Calculated properties

Pd impurity at the bcc-Mo Σ13(510)[001] STGB, one impurity atom per 0.76 nm² by PBEsol (remark: the same calculation in r2SCAN missed its lab check) -> lowest segregation energy, referenced to a substitutional site in bulk Mo (negative values favour segregation) -0.91 eV